First-principles data

At the GGA-PBEsol level, Na₃GaI₄ (I4/mmm) shows a volume of 33.0 A^3/atom.
According to r²SCAN, a neutral O interstitial in BaMnPtO6 (P312) (27-atom cell) has a M_tot per cell of 5 Bohr magnetons and a maximum spin magnetic moment on a single atom of 2.386 Bohr magnetons.
According to HSE, La₂CoPdC (P4/mmm) has a volume of 20.2 A^3/atom.
At the HSE level, a (100) film of ordered Hf₀.₈Ti₀.₂C (about 7 Å thick ({310} on the underlying cubic axes), with Si for the outermost C) shows a calculated energy gap of 0.00 eV.